| crystal | symmetry | case | theory | remark | result |
|---|---|---|---|---|---|
| α-quartz SiO2(0001) with 9.7 geminal silanols per nm² plus 2.8 HCl per nm² | - | one impact of a neutral 50 eV Ar atom, incident along the normal, on a line that passes 1.88 Å from Cl 2.1 Å above the top and 0.48 Å from H 0.6 Å above the top, slab at 0 K, depths below the host's highest atom, negative above it | r²SCAN molecular dynamics | the slab is thin for this impact; one trajectory, not a mean | projectile depth after 26.5 fs -1.48 Å; projectile depth after 29.8 fs -1.09 Å; projectile depth after 52.6 fs 0.13 Å; projectile depth after 130.4 fs 1.34 Å; projectile depth after 243.5 fs -0.77 Å; projectile depth after 314.6 fs -2.46 Å |
| 4-hydroxypent-3-en-2-one (acetylacetone enol) adsorbed on the bare TiC (100) facet | - | non-dissociative adsorption, θ = 0.82 nm⁻² | rev-vdW-DF2 | a bond of the surface opens | nearest adsorbate C–surface C bond distance 1.48 Å |
| amorphous Ga-Zn oxide (Ga:Zn = 1:1) | - | Ga atom (with a share of the trapped electrons; neighbours O at 1.89 and 1.96 Å; H at 1.64 Å; nearest metal Ga at 2.49 Å; 1.23 Å from the defect) at an O vacancy holding one H (charge -1; as H on metal; the missing O was bonded to 2 Ga and 1 Zn; nearest metals Ga at 1.2 Å, Ga at 1.8 Å, Zn at 2.1 Å, Ga at 3.4 Å and Ga at 3.7 Å) | r²SCAN | not checked against measurements; a learned potential made the glass; metals trap two of the electrons; without the cell's charged background, about 0.2 eV higher per unit of positive charge; with the core hole its sign may differ | Ga 1s BE shift (initial state only) vs. mean Ga BE of the defect-free film 0.32 eV; initial-state gallium 1s core-electron binding energy minus that of the same atom without the defect 0.11 eV |
| •N≡Ga3 dangling bond with an added H, near the interface of Al2SiO5 on GaN(0001) | - | 1.2 Å into the GaN from its (000-1) nitrogen-face interface with Al2SiO5 (interface 2) | HISS | one site in one model; a metastable level in HSE06; a lower structure may be missing; involves a charge at which the stack's own anions bond to each other; the carrier is trapped on other atoms nearby; the same calculation in HSE06 missed its lab check | thermodynamic charge transition level ε(+2/+1) referenced to the GaN valence band maximum 0.36 eV |
| vacant N site near the interface of SiO2 on both polar faces of Al0.25Ga0.75N | - | 0.7 Å into the Al0.25Ga0.75N from interface 2, the N face, (000-1), of Al0.25Ga0.75N against SiO2, at a site bonded to 1 Al + 2 Ga + 1 Si | HISS | one site in one model; the defect moves or rebonds away from this site; the same calculation in HSE06 missed its lab check | Hubbard U of the defect level, U_eff, with q = 0 as the middle charge state 0.31 eV |
| silicon dangling bond with O_2Ge back-bonds near the interface of a SiO2 layer on Ge(001) | - | 1.1 Å into the amorphous SiO2 from interface 2, total charge 0, reaction: Si• + HCl → Si-Cl + H | r²SCAN | one path at one site in one model; the products have a lower arrangement; not checked against measurements | reverse activation energy 0.20 eV; total-energy change from initial to final state 0.07 eV |
| β-silicon carbide | - | substitutional Ag on the Si site (Ag_Si), 3C polytype, charge -1, spin 1, about C3v symmetry, nucleus: C with 3 Si at 1.81 Å and 1 Ag at 2.12 Å, 3.52 Å from the atom with the most spin | DD-PBE0 on HSE06 geometries | - | isotropic ¹³C hyperfine coupling constant -2.61 MHz; b(¹³C) (where A∥ = a + 2b) -0.90 MHz; ∫(ρ↑ − ρ↓) dV over the atom's Voronoi cell 0.028 electrons |
| amorphous In-Ga-Zn oxide (In:Ga:Zn = 1:1:4) | - | O atom (bonded to 1 In, 1 Ga and 1 Zn; 3.22 Å from the defect) at an O vacancy (charge 0; the missing O was bonded to 1 In and 3 Zn; nearest metals Zn at 1.5 Å, Zn at 1.6 Å, Zn at 1.6 Å, In at 2.4 Å and Zn at 3.6 Å) | LAK on r²SCAN geometries | such values missed their lab check; a learned potential made the glass | ¹⁷O NMR quadrupolar coupling parameter C_Q 3.32 MHz |
| amorphous 5:1:6 indium-gallium-zinc oxide | - | Zn atom (bonded to 4 O; 3.83 Å from the defect) at interstitial H (charge +1; as a hydroxyl; nearest metals Zn at 2.4 Å, Ga at 2.6 Å, Zn at 2.6 Å, Zn at 2.7 Å and In at 2.8 Å) | r²SCAN | such values missed their lab check; a learned potential made the glass | electric quadrupole interaction constant C_Q(⁶⁷Zn) 9.8 MHz; ηQ 0.24 |
| hafnium silicate | #141 | Ti-B pair (Ti_Hf–B_Si), charge 0, spin 1/2, about Cs symmetry, nucleus: Si with 4 O at 1.61 to 1.63 Å, 3.87 Å from the atom with the most spin | r²SCAN on HSE06 geometries | a lower, rearranged state exists | ∫(ρ↑ − ρ↓) dV over the atom's Voronoi cell 0.000 electrons |
| Ga at the Σ9 (221)[1-10] symmetric tilt grain boundary in fcc Cu | - | one solute atom per 0.77 nm² | r²SCAN | not checked against measurements | segregation energy to the free surface, referenced to a substitutional solute in bulk Cu, most favourable site on either fracture surface (negative favours segregation) -0.47 eV |
| cluster of 3 In atoms on Ir(111) | - | most stable isomer lying flat on the surface | r²SCAN+rVV10 | - | closest In···In contact within the cluster 3.15 Å; distance to the nearest surface Ir atom 2.68 Å; Bader net charge on the supported cluster (positive = electron-deficient) 1.37 e; net spin magnetisation of the cluster by Hirshfeld partitioning 0.0 μB; E_adh (vs. isolated cluster at its as-adsorbed geometry, positive if bound) 8.20 eV |
| vacant O site near the boundary between non-crystalline Al2O3 and non-crystalline SiO2 | - | 5.2 Å from interface 1 on the amorphous Al2O3 side | HISS | one site in one model; includes a wider rearrangement of the stack; the carrier is trapped on other atoms nearby; a lower structure may be missing; the same calculation in HSE06 missed its lab check | thermodynamic transition level ε(+2/0) relative to the valence band maximum of amorphous Al2O3 5.22 eV |
| the gas-phase oxidative addition Ir(Me-amd)(CO)2 + SiH2Cl2 → IrH(Me-amd)(SiHCl2)(CO)2 | - | Me-amd: N,N'-dimethylacetamidinate | ωB97M-V//ωB97X-D3(BJ) | this method missed its lab check on activation energies | singlet TS enthalpy relative to isolated reactants (T = 298 K) 25.2 kJ mol⁻¹ |
| aqueous Ge-O scission with HCl as the etching species (GeH(SiH3)2-OH cluster for SiGe) | - | 3 extra explicit H2O, [preassociated etchant] = 1 M, associative mechanism | ωB97M-V/SMD//B3LYP-D4 | this method missed its lab check | electronic part (gas phase) of the Gibbs activation barrier at 25 °C -46.1 kJ mol⁻¹; continuum solvation contribution to ΔG‡ at 25 °C 11.9 kJ mol⁻¹; ΔZPE‡ at 25 °C -0.5 kJ mol⁻¹; thermal enthalpy term in the activation free energy at 25 °C 1.4 kJ mol⁻¹; entropy term (-TΔS) of the free energy barrier at 25 °C 49.1 kJ mol⁻¹ |
| Al2O3/Ga-terminated GaAs(001) | - | Ga atom (bonded to 1 O at 1.85 Å and 2 As at 2.35 to 2.40 Å; 0.0 Å from the defect's centre; 1.1 Å into the GaAs from the interface) at a Ga dangling bond (backed by two As and one O) (charge +1; 1.1 Å into the GaAs from the interface) in a stack | PBEsol ΔSCF on HSE06 geometries | atoms' shifts narrowly missed their lab check; one small model of the interface | Ga 2p core-level shift relative to the mean binding energy inside defect-free GaAs 0.75 eV; initial-state part of ΔEB(Ga 2p) w.r.t. the mean EB of interior sites in GaAs with the defect absent 0.49 eV; screening contribution to the Ga 2p core-level shift, referenced to the average inside the GaAs without the defect 0.26 eV |
| hydroxylated monoclinic ZrO2(-111) slab carrying 4.5 bridging OH groups per square nanometer | - | band of the symmetric Hf-O stretch of O bonded to Hf and Zr (mixed with the Zr-O stretch of O bonded to Hf and Zr; antisymmetric Zr-O stretch of O bonded to Hf and three Zr; one mode per cell) at the reacting site after the step O-H* + O-HfCl3* → (O)2HfCl2* + HCl (earlier: HfCl4 binds at O-H and loses Cl as HCl), computational cell 1.3 nm² in area | PBEsol | the product may have lower forms | average length of the stretching bonds 1.993 Å |
| the product complex of the gas-phase protolysis Mo((CH3)3CN)2(N(CH3)2)2 + H2O2 → Mo((CH3)3CN)2(N(CH3)2)(OOH) + HN(CH3)2 | - | singlet | ωB97X-D3(BJ) | - | r_Mo–N (bond cleaved in the reaction) 3.70 Å; Mayer bond order for the molybdenum–nitrogen bond that undergoes cleavage in the reaction 0.03; r_H–O (bond cleaved in the reaction) 2.96 Å; Mayer bond order for the hydrogen–oxygen bond that undergoes cleavage in the reaction 0.00; separation of the molybdenum and oxygen atoms between which the reaction forms a bond 1.96 Å; MBO of the Mo–O bond that forms in the reaction 1.11 |
| gas-phase ligand exchange TaH3Cp2 + AlCl3 → TaH2Cp2Cl + AlHCl2 | - | - | ωB97X-D3(BJ) | - | ΔS_rxn at 298 K and 1 bar 11.5 J/(mol K); ΔZPVE from reactants to products -0.8 kJ mol⁻¹ |
| wurtzite gallium nitride | #186 | substitutional Nb on the Ga site (Nb_Ga), charge +1, spin 1/2, about C1 symmetry, nucleus: Ga with 4 N at 1.94 to 1.97 Å, 3.29 Å from the atom with the most spin | DD-PBE0 on HSE06 geometries | the isotropic part lacks core polarization | isotropic hf interaction constant a of ⁶⁹Ga 84.5 MHz; axial hyperfine coupling constant b of ⁶⁹Ga (with A∥ = a + 2b) 4.41 MHz |
| O-site vacancy in 5:1 In:Sn amorphous oxide (cation atomic ratio) | - | site-averaged (4 sites), O site coordinated by 3 In + 1 Sn | HSE06 | a learned potential made the glass; probably too shallow; leaves out levels buried in the valence band; some of its traps are shallow in r2SCAN, and may ionise in a larger cell | ε_def − E_CBM (occupied Kohn-Sham level), q = 0 -0.80 eV |
| Si0.5Ge0.5(100) dimer row with OH on Si and H on Ge in every dimer, alternating side to side | - | band of the Si-O stretch of O bonded to Hf and Si (mixed with the symmetric N-C stretch of CH3 bonded to N; Hf-O stretch of O bonded to Hf and Si; one mode per cell) at the reacting site after the step O-H* + Hf(NMe2)4 → O-Hf(NMe2)3* + HNMe2, computational cell 1.2 nm² in area | r²SCAN+rVV10 | not checked against measurements; one random arrangement of the alloy; the product may have lower forms | integrated IR absorption intensity per cell, polarised along the surface normal 150 km/mol |
| vapor-phase ligand metathesis of SnCl2 with Al(C2H5)3 giving Sn(C2H5)Cl and Al(C2H5)2Cl | - | - | r²SCAN-D4//ωB97X-D3(BJ) | not checked against measurements | enthalpy of the singlet transition state for step 2 of 2 relative to the separated reactants at 298 K -70.0 kJ mol⁻¹ |
| a-In-Ga-O (In:Ga = 1:2) containing an H_i defect | - | 180-atom model no. 6 | DD-PBE0 + transition-state theory with r²SCAN prefactors | a learned potential made the glass; the activation energy is too high, to judge by measurements | lg(D0 / cm² s⁻¹), charge state +1, Arrhenius fit over 100–400 °C -2.0 |